DFT results

Calculations on H interstitial near the amorphous Al2O3/amorphous SiO2 interface (4.7 Å from interface 1 in a-SiO2, bonded to 1 O for q = +1 and to 1 Si for q = -1) with DFT-r2SCAN (remark: one site in one model; shallow levels aren't counted; includes a wider rearrangement of the stack) yield a stable charge with the Fermi level at the VBM of amorphous Al2O3 of 1 e and a stable charge with the Fermi level at the CBM of amorphous Al2O3 of -1 e.